Calculations on V_O–2F complex near the interface of a-SiO<sub>2</sub> on a-InGaZnO<sub>4</sub> (at a depth of 3.1 Å in amorphous InGaZnO<sub>4</sub> from interface 2) with DFT-HSE06 (remark: one site in one model; a lower structure may be missing; not checked against measurements) yield an E<sub>b</sub> (positive = bound) vs. 2 isolated interstitial F atoms 5.1 Å into a-InGaZnO<sub>4</sub>, E<sub>F</sub> at the VBM of a-InGaZnO<sub>4</sub> of -2.99 eV and an interstitial-F binding energy (positive if bound) relative to 2 separate F_i 5.1 Å into amorphous InGaZnO<sub>4</sub>, Fermi energy at the a-InGaZnO<sub>4</sub> gap center of 2.26 eV. With HSE06 on r2SCAN geometries, we obtain for an In atom (bonded to 5 O at 2.09 to 2.18 Å) in a-InGaZnO (In:Ga:Zn = 5:1:3) (pristine, quenched model 3) (remark: such values missed their lab check, which had only other elements; a learned potential made the glass) a nuclear quadrupole interaction constant C_Q(¹¹⁵In) of 270 MHz. With PBEsol on r2SCAN geometries, we obtain for an extra Cu atom in amorphous sp²-bonded BN (Fermi level at mid-gap) (remark: not checked against measurements; the glass is a bond-switching model; the guest binds to a flaw of the glass in some cells) an energetically favoured charge state of 1 e. With DFT-r2SCAN, we obtain for an O atom (bonded to 1 In and 3 Zn; 1.64 Å from the defect) at interstitial H (charge +1; as a hydroxyl; nearest metals Zn at 2.1 Å, Zn at 2.4 Å, In at 2.6 Å, In at 2.7 Å and Zn at 2.7 Å) in amorphous In-Zn oxide (In:Zn = 1:3) (remark: not checked against measurements; a learned potential made the glass; includes a lasting rearrangement of the glass; without the cell's charged background, about 0.2 eV higher per unit of positive charge; with the core hole its sign may differ) an O 1s binding energy shift without final-state effects, relative to the O average in the defect-free film of -0.16 eV and an initial-state contribution to the O 1s binding energy shift, referenced to the same atom with no defect present of 0.11 eV. Calculations on antipolar orthorhombic (Pbca) ZrO2 with Sr on 6.25% of the cation sites and compensating vacancies on 3.12% of the O sites, with the dopants filling adjacent cation planes in turn, normal to the polar phase's b axis (Zr<sub>30</sub>Sr<sub>2</sub>O<sub>62</sub> supercell, zero stress) with r2SCAN+rVV10 (remark: not checked against measurements) yield an energy referenced to the polar Pca21 structure of -14.1 meV per formula unit. Calculations on (Al, F) co-substituted perovskite SrHfO<sub>3</sub> (1 Al on Hf sites and 1 F on O sites per 8 formula units) (most favorable arrangement found, cell and ions relaxed, space group P1, referred to pseudo-cubic axes a ≤ b ≤ c) with DFT-PBEsol (remark: not checked against measurements; includes local shifts around the defects) yield a mean Hf polar displacement along the a axis of 0.000 Å, a mean polar off-centring of hafnium along the b axis of 0.005 Å, an avg. Hf polar shift ∥ c of 0.029 Å and an ionic polarisation (point-charge model, formal valences) of 2.3 μC/cm². With HSE06-D3(BJ)//r2SCAN+rVV10, we obtain for the reaction Zr* + 4 F* + 3 CF3COOH(g) → Zr vacancy + ZrF(CF3COO)3(g) + 3 HF(g) at a top Zr atom (originally bonded to 6 F) on beta-ZrF<sub>4</sub> (100) (1.54 nm² surface cell) (remark: r2SCAN+rVV10 missed its lab check on which materials etch) an energy of the overall reaction per atom removed of 3.74 eV. Calculations on the gas-phase dissociative electron attachment e⁻ + Lu(OH)2 → Lu(OH) + OH⁻ with PBE0-D3(BJ)//ωB97X-D3(BJ) (remark: not checked against measurements) yield a 0 K thermochemical limit for the reaction of 2.92 eV. With HSE06 on r2SCAN geometries, we obtain for R3m InGaZnO<sub>4</sub> with 6.25% of the O atoms replaced by H (3.1×10²¹ cm⁻³) (crystal with Ga and Zn in separate layers, periodic array of neutral dopants, site beside 1 Ga and 3 Zn, at the undoped r2SCAN lattice, no spin-orbit coupling) (remark: not checked against measurements) a doping-induced valence band edge shift (aligned at the host cores) of -0.251 eV, a valence-band-edge spectral weight after doping of 53 %, a projection of the VBM state onto H of 0.0 %, a host-core-aligned shift of the conduction band minimum (CBM) with doping of 0.097 eV, a conduction-band-edge spectral weight after doping of 86 % and a H character at the bottom of the conduction band of 4.0 %. With r2SCAN+rVV10, we obtain for TiCp(NMe2)3 adsorbed on bare C54-TiSi2(001) (coverage 0.64 per nm², intact) (remark: not checked against measurements; the thin slab distorts; the surface is metastable, as it has a lower form) an adsorption energy E<sub>ads</sub> (negative = exothermic) of -1.45 eV. Calculations on one Ne atom on free-standing graphene with a 21.8° tilt boundary of pentagons and heptagons with r2SCAN+rVV10 yield a ZPE correction to the energy of the transition state for passing through, relative to the free gas of 0.108 eV. Calculations on the reaction Ru(tmm)* → Ru* + tmm* on Ru(10-11) (tmm: trimethylenemethane) with r2SCAN+rVV10//rev-vdW-DF2 (remark: this method puts whole depositions too far uphill) yield a ΔE<sub>r</sub> (each adsorbed species calculated separately) of 0.00 eV.